First-principles data

SevenNet-0+D3(BJ) (machine-learned potential) run on rhombohedral TiSnPtS6 [R3] (remark: doubtful: it relaxed to a cell whose proportions differ from the given one's by over 8%) finished: lowest optical-branch frequency at the BZ center (negative for an imaginary mode) = 57.04 1/cm
HSEsol run on monoclinic HfNb2TaC4 [P2/m] finished: electronic DOS in a window of about ±0.2 eV centered on the Fermi energy = 0.262 states/eV per atom
r²SCAN run on rhombohedral BaAgIn2 [R3m] finished: ρ(300 K) = 29.8 μΩ-cm
optB86b-vdW run on tetragonal Ru3CuAl2 [P4/mmm] finished: electronic DOS in a window of about ±0.2 eV centered on the Fermi energy = 1.140 states/eV per atom
PBEsol+D3(BJ) run on Cs6OTeS [P3m1] (remark: doubtful: the cell and its end members may not have kept one structure) finished: energy of mixing ΔE_mix (reference states: Cs6OTe2 and Cs6OS2, both in space group P-3m1) = 13.05 meV atom⁻¹
SevenNet-l3i5 (machine-learned potential) run on tetragonal AgLiHgSiS4 [I-4] finished: compression modulus = 44 GPa
HSE run on cubic NiCu [Pm-3m], in the PdCu lattice finished: total magnetic moment per atom = 0.39 μB/atom
GGA-PBEsol run on monoclinic TaNSe [C2/m] finished: E_form = -0.70 eV per atom
PET-OMat-S (machine-learned potential) run on NbCuNi6 [Cmmm], at 8 GPa (remark: without LO-TO splitting) finished: highest Γ-point phonon frequency = 295 1/cm
HSE06+D3(BJ) run on cubic HfS2 [Pa-3] finished: computed min. direct gap = 1.492 eV
rSCAN run on trigonal Pb2CdSe2Te [P-3m1] finished: E_form = -0.58 eV per atom
GGA-PBEsol run on tetragonal AcZn2PN4 [I-42m], under biaxial strain of +2.25% in the (100) plane, other dimensions fixed finished: lowest optical-branch frequency at the BZ center (negative for an imaginary mode) = 132.8 1/cm, relative permittivity εr (electronic contribution, averaged over directions) = 6.867, static refractive index n(0) averaged over directions = 2.620